DFT results

* gallium oxide (Ga2O3) (space group Cmc21, No. 36): DFT-r2SCAN electron effective mass along c 0.33 m₀, conduction-band effective mass along a 0.37 m₀, electron effective mass along [010] 0.37 m₀; vs lab value: Ga2O3 (β, C2/m): electron mass = 0.28 m_e, electron mass = 0.28 m_e (single crystal, approximate)
* VMoPt4 (space group P4/mmm): DFT-r2SCAN average volume per atom 15 A^3/atom
* CoRuZnGa (space group I-4m2): DFT-r2SCAN plasma energy 4.44 eV, √⟨v_F²⟩ 4.95 ×10⁵ m/s, ρ·λ 12.8 ×10⁻¹⁶ Ω m², minimum plasma energy ħω_p 4.17 eV, largest intraband plasma frequency 4.56 eV, figure of merit ρλ along the optimal transport axis 12.2 ×10⁻¹⁶ Ω m²
* cobalt telluride (Co2Te3) (space group R-3c, No. 167): DFT-r2SCAN average volume per atom 21 A^3/atom
* silver chromium niobium sulfide (Ag2Cr3NbS8) (space group P1, No. 1): DFT-r2SCAN centroid of the occupied S 3p PDOS (E_VBM = 0) -2.90 eV
* C7H5ON (space group P-1, No. 2): r²SCAN+rVV10 shifted to the HSE06 gap long-wavelength refractive index 1.79, ε_∞ 3.22, n at 589 nm 1.85, double refraction at long wavelengths 0.580, birefringence at 589 nm 0.656, Abbe number V_d 17
* InNbOCl4 (space group C2, No. 5): r²SCAN+rVV10 shortest Nb–O distance 1.76 Å, shortest Nb–Cl distance 2.39 Å, shortest In–Cl distance 3.06 Å
* calcium bismuth vanadium oxide (CaBiVO5) (space group P-1, No. 2): DFT-r2SCAN mean Bader effective charge Q_B of Ca 1.65 e, mean Bader effective charge Q_B of Bi 1.96 e, mean Bader effective charge Q_B of V 2.25 e, mean Bader effective charge Q_B of O -1.17 e
* calcium magnesium palladium antimonide (Ca2MgPd3Sb4) (space group P-4m2, No. 115): DFT-r2SCAN interband ε_2 at 3 eV 11, interband ε_2 at 5 eV 7.5
* rubidium iron chloride (RbFeCl4) (space group Pnma, No. 62): r²SCAN+U+rVV10 shifted to the HSE06 gap optical absorption edge at 1 μm⁻¹ (direct transitions only) 3.77 eV, calculated excess of the optical onset over the energy gap 0.07 eV, optical absorption edge at 10 μm⁻¹ (direct transitions only) 3.91 eV, α_direct at λ = 589 nm 0.00 per μm, maximum theoretical PV efficiency for a 0.5-micrometer-thick absorber (direct absorption only) 0.4 %
* Ca2MnSbO6 (space group P-1, No. 2): r²SCAN+U shifted to the HSE06 gap long-wavelength refractive index 2.01, ε_∞ 4.04, n at 589 nm 2.07, double refraction at long wavelengths 0.100, birefringence at 589 nm 0.123, optical absorption edge at 1 μm⁻¹ (direct transitions only) 3.82 eV
* LiLa2HO3 (space group Immm, No. 71): DFT-r2SCAN La 5d electron count per atom (filled states) 1.3, centroid of the occupied La 5d PDOS (E_VBM = 0) -2.66 eV, La 4f electron count per atom (filled states) 0.2, centroid of the occupied La 4f PDOS (E_VBM = 0) -1.83 eV, O 2p electron count per atom (filled states) 4.9, centroid of the occupied O 2p PDOS (E_VBM = 0) -2.16 eV
* intermetallic Mn2NiPt6 (space group Fmmm, No. 69): DFT-r2SCAN magnetic moment per atom 0.0 μB/atom
* intermetallic La3Ni2Sn4 (space group C2/m, No. 12): DFT-r2SCAN real permittivity ε′ at 633 nm 4.9, imaginary part of the dielectric function at 633 nm 17
* Na2CeSbS4 (space group P2/m, No. 10): DFT-r2SCAN mean Bader effective charge Q_B of Na 0.87 e, mean Bader effective charge Q_B of Ce 1.86 e, mean Bader effective charge Q_B of Sb 1.30 e, mean Bader effective charge Q_B of S -1.22 e
* thallium vanadium chloride (TlV2Cl8) (space group C2/m, No. 12): r²SCAN+U+rVV10 bulk modulus K 13 GPa
* intermetallic LaPt4In (space group F-43m, No. 216): DFT-r2SCAN average volume per atom 19 A^3/atom
* strontium gold phosphide (Sr3Au2P4) (space group C2/m, No. 12): DFT-r2SCAN interband ε_2 averaged over 800–2500 nm 11
* Rh4Si3Sb (space group Pm, No. 6), 121Sb Mössbauer spectrum: DFT-r2SCAN Sb IS vs. InSb 1.58 mm/s, antimony nuclear quadrupole coupling e²Qq 6.49 mm/s, EFG tensor eigenvalue V_zz for Sb -14.8 ×10²¹ V/m², Sb quadrupolar asymmetry parameter η_Q 0.23
* Tl2UBr5Cl (space group I4mm): DFT-HSE06 calculated electronic band gap 3.1 eV
* BaGdCuTeSe2 (space group Cmcm, No. 63): r²SCAN+rVV10 ΔE_f -1.7 eV per atom
* CaI2·2H2O (space group C2/m, No. 12): r²SCAN+rVV10 mean Bader effective charge Q_B of Ca 1.59 e, mean Bader effective charge Q_B of O -1.26 e, mean Bader effective charge Q_B of H 0.60 e, mean Bader effective charge Q_B of I -0.74 e
* Er2Ni12As7 (space group P-6): DFT-r2SCAN D(E_F) 0.52 per eV per atom
* intermetallic NbVCr (space group Imma, No. 74): DFT-r2SCAN magnetic moment per atom 0.0 μB/atom